compound & symmetry & case & theory & remark & result \\
\hline
GaIn$_{5}$P$_{6}$ & Pm & -3% uniaxial strain along [010] & DFT-LDA & - & maximum distance from P to its first-shell neighbors 2.559 angstrom; ⟨ε$_{⊥}$⟩ 0.823 % \\
ordered SnS$_{0.5}$Te$_{0.5}$ & P4/mmm & at 1 GPa & RPBE & - & mean atomic volume 29.6 A^3/atom \\
ordered W$_{0.5}$Mo$_{0.5}$S$_{2}$ & R3m & - & PBE+D3(BJ) & - & mean atomic volume 17.3 A^3/atom \\
ordered GaP$_{0.2}$As$_{0.8}$ & I-4 & - & GFN1-xTB (tight binding) & without LO-TO splitting & top zone-centre optical mode 302 1/cm \\
Al$_{4}$PtTi$_{3}$ & Pm & - & PET-OMAD-S (machine-learned potential) & - & E$_{form}$ -0.50 eV atom⁻¹ \\
AlSc$_{2}$Y$_{2}$N$_{5}$ & R-3m & - & LAK & doubtful: it includes the strain energy of another functional's geometry & E$_{form}$ -1.71 eV atom⁻¹ \\
Zn2HfSnO6 & R3 & -1.5% uniaxial strain along [0001], other dimensions held & HSE06@PBE & - & computed E$_{g}$^dir 4.386 eV \\
MnCd & Pm-3m & - & GGA-PBE & not the ground state & bulk modulus 73 GPa \\
MoV$_{2}$TaCN$_{3}$ & P3m1 & - & MACE-MPA-0 (machine-learned potential) & - & mean atomic volume 9.8 A^3/atom \\
AgCoSb$_{4}$ & P2$_{1}$/c & - & SevenNet-l3i5 (machine-learned potential) & - & bulk modulus 72 GPa \\
TaGeC$_{2}$ & P3m1 & P3m1 order with 12% unlike pairs & r²SCAN & - & E$_{form}$ 0.12 eV atom⁻¹ \\
SbGa3P3As & Cm & - & optB88-vdW & - & mean atomic volume 23.4 A^3/atom \\